Q: What does DFT (r2SCAN) give for P_C at a 90° C-core Shockley partial on the (0001) basal plane of SiC (silicon carbide) in P63mc (4H polytype, Burgers vector 1/3⟨1-100⟩, line along ⟨11-20⟩, glide plane (0001), core structure: glide set, with the double-period reconstruction, one defect per 12.3 Å of line)?
A: The dNN(P), bulk, q = +1 is 2.15 Å and the Lowdin charge of P, bulk defect in charge state +1 is -0.11 e.